Calculated properties

When the (001) surface of WCr in Imma (12.8 Å film) is calculated with LDA, the electron work function is 5.09 eV.

When ordered In$_{0.25}$Al$_{0.25}$Ga$_{0.5}$Sb$_{0.25}$As$_{0.75}$ in Pmm2 is calculated with HSE06, the theoretical band gap is 0.89 eV.